Calculated properties

Calculations on Tc on the Si site (Tc_Si) in 4H-carborundum (on the quasi-cubic site of Si, net spin 2 μB at charge +1 and 1 μB at charge 0) with DFT-HSE06 yield a configuration coordinate displacement ΔQ for the +1/0 transition of 0.74 amu^½ Å and a ΔR_max between charge states +1 and 0 of 0.05 Å.
Calculations on a shorted SrRuO₃(001)/PbTiO₃(001)/SrRuO₃(001) MFM stack (tetragonal P4mm ferroelectric, SrO electrode termination) (21 cation planes thick, ending in TiO2, cubic perovskite SrRuO3 strained to fit the film, abrupt single-domain model, planes counted from the interface that the polarization points away from) with r²SCAN+rVV10 (remark: not checked against measurements) yield an average cation Bader charge in cation layer 1 of 2.31 e, an average cation Bader charge in cation layer 2 of 1.44 e, an average cation Bader charge in cation layer 3 of 2.32 e, an average cation Bader charge in cation layer 4 of 1.44 e, an average cation Bader charge in cation layer 5 of 2.32 e and an average cation Bader charge in cation layer 6 of 1.44 e.
With rev-vdW-DF2, we obtain for CH₂CCO_ads on rhodium (111) a ZPE change on adsorption of 0.02 eV, a net QTAIM charge on the adsorbate of -0.34 e, a ΔΦ (after minus before adsorption) at one adsorbate per 1.01 nm² of 0.13 eV and a maximum harmonic vibrational wavenumber of the adsorbate of 3014 cm-1.
Calculations on gaseous Ru(CO)5 (name: pentacarbonylruthenium) with B2GP-PLYP-D3(BJ)//ωB97X-D3(BJ) (remark: not checked against measurements) yield an ionization energy without geometry relaxation of 8.81 eV, an adiabatic ionization energy (AIE) of 7.87 eV, an AEA of 0.73 eV and an anion vertical electron detachment energy (VEDE) of 1.97 eV.
With LAK on r²SCAN geometries, we obtain for an O atom (bonded to 3 In and 1 Ga; to 1 In, 1 Ga and 1 Zn without the defect; 3.98 Å from the defect) at interstitial H (charge -1; as H on metal; nearest metals Zn at 1.7 Å, In at 1.9 Å, Ga at 2.4 Å, Zn at 3.2 Å and In at 3.3 Å) in amorphous indium gallium zinc oxide with an atomic ratio of In:Ga:Zn = 3:1:2 (remark: such values missed their lab check; a learned potential made the glass; usually not the lowest form at this charge) a ¹⁷O QCC (C_Q) of 1.99 MHz.
With DFT-PBEsol, we obtain for the Ca adatom on CaSi₂(0001) (R-3m, Si termination) (ideal cut, lowest-energy termination) (remark: the same calculation in r2SCAN missed its lab check on pure metals' adatoms; this ideal face wouldn't be stable in equilibrium) an energy barrier to migration of 0.37 eV and an activation energy for diffusion (formation + migration), stoichiometric crystal at 300 °C of 0.57 eV.
Calculations on As on the Ga site (As_Ga) in CuAu-type In₀.₅Ga₀.₅As (In and Ga in alternate (001) planes (the real alloy is mostly random), charge +2, atom: Ga with 4 As at 2.46 to 2.56 Å, 4.2 Å from the defect) with PBEsol ΔSCF on r²SCAN geometries (remark: such values missed their lab check, which had only other elements; one k-point can split like atoms by about 0.3 eV; less sure, as charge may have moved towards the hole) yield a binding-energy shift of the Ga 2p photoemission peak from its position in the defect-free material of 0.44 eV.
Calculations on a free-standing (-111) film of 6 cation layers cut from monoclinic (P21/c) HfO2 (2×1 cell, bare, doped with 1 Si for Hf per 87 Å² cell, dopants in the outermost cation layer) with r²SCAN+rVV10 (remark: this method missed its lab check) yield an energy change on moving Si from the middle of the film to this site (negative if favorable) of -1.294 eV per Si.
With harmonic transition-state theory on optB88-vdW//rev-vdW-DF2, we obtain for the Ir(CH₂CHCH₂)(CH₂CHCH)* fragmentation step giving Ir(CH₂CHCH₂)* + CH₂CHCH* on an IrAl(110) slab with an Al/Ir mixed termination (remark: the same calculation in rev-vdW-DF2 missed its lab check on barriers) a lg(k_fwd/s⁻¹) at 200 °C of 1.5, a lg(k_fwd/s⁻¹) at 300 °C of 3.7, a lg(k_fwd/s⁻¹) at 400 °C of 5.2 and a log₁₀(k_−1/s⁻¹), reverse step, per site with θ = 1 for each reacting adsorbate, T = 300 °C of 10.0.
With transition-state theory with Eckart tunneling on PBE0-D3(BJ)//ωB97X-D3(BJ), we obtain for the gas-phase reaction Ru(EtCp)2 + C6H5OH → Ru(OC6H5)(EtCp) + EtCpH (second reactant: a molecular model of a phenolic hydroxyl; surface modeled: an oxidised carbon mask, or a resist; EtCpH: 1-ethylcyclopentadiene) (remark: not checked against measurements) a log10 of the bimolecular rate constant in cm³/(molecule·s) at 100 °C (high-pressure limit) of -40.4, a log10 of the bimolecular rate constant in cm³/(molecule·s) at 200 °C (high-pressure limit) of -35.0, a log10 of the bimolecular rate constant in cm³/(molecule·s) at 300 °C (high-pressure limit) of -31.6 and a log10 of the bimolecular rate constant in cm³/(molecule·s) at 400 °C (high-pressure limit) of -29.2.
Calculations on the reactant complex of the gas-phase protolysis MoF6 + (CH3)2NNH2 → Mo(CH3N(CH3)NH)F5 + HF (singlet) with PW6B95-D3(BJ)//ωB97X-D3(BJ) (remark: not checked against measurements) yield an enthalpy at 298 K with respect to the infinitely separated reactants of -72.3 kJ/mol.
With scalar-relativistic MP2, we obtain for an isolated pair of neutral Mo and Ir atoms (lowest electronic state found, head-on collision, by centre-of-mass energy) (remark: not checked against measurements) a minimum approach distance at an energy of 300 eV of 0.950 Å, a minimum approach distance at an energy of 1000 eV of 0.722 Å and a minimum approach distance at an energy of 3000 eV of 0.530 Å.